Simulation summary

## Li2InSbBr6 (R-3)
r2SCAN+rVV10 results
per-atom electron population of the occupied Br(4p) states: 5.5
normalized first moment of the occupied Br 4p projected density of states about the VBM: -2.91 eV

## CrRu2Ir (Pnma)
r²SCAN results
V/N: 13.5 Å3/atom